When Co at the hcp Ru Σ7 (21-30)[0001] symmetric tilt GB (substitutional at the most compressed Ru site, one solute per 0.61 nm²) is calculated with r²SCAN (remark: this method missed its lab check), the segregation energy from substitutional solution in bulk ruthenium (negative when the solute is bound) is -0.50 eV.